| crystal | symmetry | method | average interband dielectric loss factor ε″ over the 800–2500 nm band |
|---|---|---|---|
| NbBeSi | Pnma | r²SCAN | 38 |
| ScHfGa3 | Cmcm | r²SCAN | 25 |
| Ca3GaAlSn2 | #44 | r²SCAN | 8.8 |
| YRh6As4 | #187 | r²SCAN | 24 |
| Th2PtP2 | #194 | r²SCAN | 32 |
| Ti3NbIn2N2 | #156 | r²SCAN | 29 |
| ZrTaSi2As2 | #99 | r²SCAN | 18 |
| Sc4GaTe2Se | #10 | r²SCAN | 16 |
| Ti2MnNiIr2Ga2 | #115 | r²SCAN | 28 |
| Sr2ZnSbO6 | I4/m | r²SCAN | 4.0 |
| Sc3RuAl3Si2 | #189 | r²SCAN | 23 |
| MoCr2Ni9 | #123 | r²SCAN | 56 |
| Pd8Cu2Te | C2/m | r²SCAN | 51 |
| LaRh5SnP2 | P4/mmm | r²SCAN | 27 |
| Ti2Fe2Ir2InGa | #115 | r²SCAN | 34 |
| Cu3Ag | #51 | r²SCAN | 4.4 |
| LaRhN3 | #65 | r²SCAN | 22 |
| ScCoB | #62 | r²SCAN | 27 |
| Ni2PdPt | P4/mmm | r²SCAN | 39 |
| D019 TiCo3 | P63/mmc | r²SCAN | 32 |
| NiPd4Cu5 | #123 | r²SCAN | 33 |
| NbWPd | #129 | r²SCAN | 33 |
| CaPd7Ge2 | #139 | r²SCAN | 38 |
| Y8AuGe3Te4 | #166 | r2SCAN+rVV10 | 13 |
| HfPt2Cu | #59 | r²SCAN | 22 |
| Nb2NiPd | P4/mmm | r²SCAN | 47 |
| Sc4Rh2PtIn | #166 | r²SCAN | 30 |
| Cu4GaTe5 | R3m | r2SCAN+rVV10 | 17 |
| IrPt | #166 | r²SCAN | 89 |
| Sc2Pt3Al | #166 | r²SCAN | 32 |
| CaAgZnGe2 | #119 | r²SCAN | 12 |
| Pd5AlSb | #123 | r²SCAN | 46 |